PBEsol on HSE06 geometries run on monoclinic HfO2 (P2_1/c, #14), Sn_{Hf}, charge +1, spin 1/2, about C1 symmetry, nucleus: Sn with 7 O at 2.03 to 2.33 Å, part of the defect, 2.16 Å from the atom with the most spin finished: N↑ − N↓ in the atom's Voronoi cell = -0.004 electrons
r2SCAN-D4//ωB97X-D3(BJ) run on the gas-phase dissociative ionization e⁻ + Si2H5(NiPr2) → SiH3SiH2NCH(CH3)2 + iPr⁺ + 2 e⁻, parent molecule: (diisopropylamino)disilane (remark: not checked against measurements) finished: thermodynamic threshold energy at 0 K = 10.39 eV
rev-vdW-DF2 run on dissociation of adsorbed CuO(Me-amd) into adsorbed CuO and adsorbed Me-amd on Cu(111), Me-amd: N,N'-dimethylacetamidinate (remark: this method missed its lab check) finished: transition-state energy relative to the adsorbed reactant = 0.80 eV
r2SCAN+rVV10//rev-vdW-DF2 run on SiH2Cl2* on Si-terminated TaSi2(10-12) (remark: the same calculation in rev-vdW-DF2 missed its lab check on binding energies; some starts fell apart, so it may be short-lived) finished: harmonic Gibbs free energy of adsorption at 10 Pa and 200 °C = 0.34 eV, harmonic Gibbs free energy of adsorption at 10 Pa and 300 °C = 0.60 eV, harmonic Gibbs free energy of adsorption at 10 Pa and 400 °C = 0.85 eV